MgZnO2, Pmc2₁ phase, with 12.5% of Mg replaced by Si (2.6 × 10^21 cm^-3), neutral dopants arranged periodically in an ordered alloy, fixed undoped r2SCAN cell, without spin-orbit interaction by LAK on r²SCAN geometries (remark: the same calculation in HSE06 missed its lab check) -> computed band-gap change ΔEg for jellium electron doping of the pure host to the same carrier concentration -0.077 eV, increase in the optical gap ΔEg,opt (undoped host, equal electron density in jellium) 2.154 eV, m*_opt (undoped host + jellium, same electron concentration) 0.729 m0, bare plasma energy of the jellium-doped host at the same electron density 3.17 eV